Simulation summary

SrSbF₅ (space group Pbcm); DFT-r2SCAN; mass density: 4.67 g cm⁻³; decomposition energy (negative if stable): -32 meV/atom; cohesive energy: 4.52 eV per atom
TiSn₂S₄ (space group Pbam); r2SCAN+rVV10; cell volume per atom: 25 Å³/atom
TiTa4C5 (space group I4/mmm); DFT-r2SCAN; cell volume per atom: 11 Å³/atom
Li₂CdGe (space group P4/nmm); DFT-r2SCAN; mass density: 4.98 g cm⁻³; decomposition energy (negative if stable): 56 meV/atom; cohesive energy: 2.30 eV per atom; density of states at the Fermi level: 0.04 per eV per atom
Fe(SeO4)F (space group C2/c); a test of r2SCAN+U's magnetic order (no splitting calculated); mean altermagnetic spin-splitting energy calculated with the HSE06 hybrid functional: 0.000 eV
monoclinic double perovskite La₂MnFeO₆; a study of an altermagnet's splitting in HSE06 (with r2SCAN+U's k-mesh correction); mean altermagnetic spin-splitting energy calculated with the HSE06 hybrid functional: 0.062 eV
HfIr₂Be₂ (space group I4/mmm); DFT-r2SCAN; cell volume per atom: 14 Å³/atom
PbBi2O6 (space group P-31m); DFT (LDA); computed bandgap energy: 0.3 eV; vs measured: optical gap 1.92 eV (PbSb2O6 type, diffuse reflectance)